wurtzite GaN (P63mc), Zn on Ga's site next to a vacancy of Ga, net spin 0 μB at charge 0 and 1 μB at charge -1, in a metastable form at charge -1 by HSE06 + one-dimensional multiphonon theory (remark: the same atoms are lower as another defect; such values missed their lab check badly, and real capture can be far faster) -> direct multiphonon capture cross-section at 300 K (electron capture at charge 0) 3.3e-15 cm², direct multiphonon capture cross-section at 150 K (electron capture at charge 0) 4.7e-15 cm², direct multiphonon capture cross-section at 450 K (electron capture at charge 0) 2.6e-15 cm², direct multiphonon capture coefficient at 300 K (electron capture at charge 0) 8.6e-08 cm³/s, activation energy of the capture cross-section near 300 K (electron capture at charge 0) -0.01 eV
baddeleyite (ZrO2), Zr-site vanadium, N↑ − N↓ equivalent to 1 μB at q = +2 and 0 μB at q = +1 by r2SCAN + one-dimensional multiphonon theory with HSE06 coupling (remark: the same atoms are lower as another defect; one charge would lose its carrier to a band; the host also self-traps holes; from an extrapolated curve; such values missed their lab check badly, and real capture can be far faster) -> direct multiphonon capture cross-section at 300 K (hole capture at charge +1) 4.1e-23 cm²
diamond cubic Si, Ni at an interstitial site paired with substitutional As, N↑ − N↓ equivalent to 0 μB at q = +1 and 1 μB at q = 0 by r2SCAN + one-dimensional multiphonon theory with HSE06 coupling (remark: the pair isn't bound at some charges; depends on the cell's size; from an extrapolated curve; such values missed their lab check badly, and real capture can be far faster) -> direct multiphonon capture cross-section at 300 K (electron capture at charge +1) 2.2e-14 cm²
zincblende SiC, Si-site Co, total magnetization (μB): 1 for q = 0, 2 for q = -1, metastable minimum for q = -1 by HSE06 + one-dimensional multiphonon theory (remark: from an extrapolated curve; other routes probably dominate; such values missed their lab check badly, and real capture can be far faster) -> direct multiphonon capture cross-section at 300 K (hole capture at charge -1) 3.6e-19 cm², direct multiphonon capture cross-section at 150 K (hole capture at charge -1) 4.4e-19 cm², direct multiphonon capture cross-section at 450 K (hole capture at charge -1) 5.5e-19 cm², direct multiphonon capture coefficient at 300 K (hole capture at charge -1) 3.2e-12 cm³/s, activation energy of the capture cross-section near 300 K (hole capture at charge -1) 0.01 eV
B4 ZnO, Zn-site Pt, N↑ − N↓ equivalent to 1 μB at q = +1 and 0 μB at q = 0 by r2SCAN + one-dimensional multiphonon theory with HSE06 coupling (remark: the spin is unsure; from an extrapolated curve; such values missed their lab check badly, and real capture can be far faster) -> direct multiphonon capture cross-section at 300 K (hole capture at charge 0) 1.2e-16 cm²
baddeleyite-type HfO2, Hf-site La paired with O-site C, at the O site with 3 Hf neighbors (average distance 2.08 Å), spin moment 1 μB in the +2 charge state and 2 μB in the +1 charge state, with the +2 charge state in a metastable structure by r2SCAN + one-dimensional multiphonon theory with HSE06 coupling (remark: it has rearranged away from the named sites; one charge is never the lowest (negative U); the host also self-traps holes; from an extrapolated curve; other routes probably dominate; such values missed their lab check badly, and real capture can be far faster) -> direct multiphonon capture cross-section at 300 K (hole capture at charge +1) 2e-20 cm²
anatase TiO2 (I41/amd), Mn on Ti's site, net spin 3 μB at charge 0 and 4 μB at charge -1 by HISS + one-dimensional multiphonon theory with HSE06 coupling (remark: other routes probably dominate; such values missed their lab check badly, and real capture can be far faster) -> direct multiphonon capture cross-section at 300 K (electron capture at charge 0) 1.8e-20 cm²
β-Si3N4, N vacancy defect paired with Si-site B, N site surrounded by 3 Si atoms averaging 1.73 Å away, m_tot(q = +2) = 0 μB, m_tot(q = +1) = 1 μB by HISS + one-dimensional multiphonon theory with HSE06 coupling (remark: one charge is never the lowest (negative U); from an extrapolated curve; other routes probably dominate; such values missed their lab check badly, and real capture can be far faster) -> direct multiphonon capture cross-section at 300 K (electron capture at charge +2) 2.7e-21 cm²
β-Ga2O3 (C2/m, No. 12), Ga-site Pd, Ga site surrounded by 6 O atoms averaging 2.00 Å away, m_tot(q = 0) = 1 μB, m_tot(q = -1) = 2 μB by HISS + one-dimensional multiphonon theory with HSE06 coupling (remark: the host also self-traps holes; from an extrapolated curve; other routes probably dominate; such values missed their lab check badly, and real capture can be far faster) -> direct multiphonon capture cross-section at 300 K (hole capture at charge -1) 6e-23 cm²
zincblende GaP (F-43m, No. 216), Ga-site Ta, N↑ − N↓ equivalent to 0 μB at q = +2 and 1 μB at q = +1 by HISS + one-dimensional multiphonon theory with HSE06 coupling (remark: other routes probably dominate; such values missed their lab check badly, and real capture can be far faster) -> direct multiphonon capture cross-section at 300 K (hole capture at charge +1) 7.6e-20 cm²
wurtzite AlN (P6_3mc, No. 186), Al-site Ti, N↑ − N↓ equivalent to 1 μB at q = 0 and 2 μB at q = -1 by DD-r2SCAN + one-dimensional multiphonon theory with HSE06 coupling (remark: such values missed their lab check badly, and real capture can be far faster) -> direct multiphonon capture cross-section at 300 K (electron capture at charge 0) 2.8e-17 cm²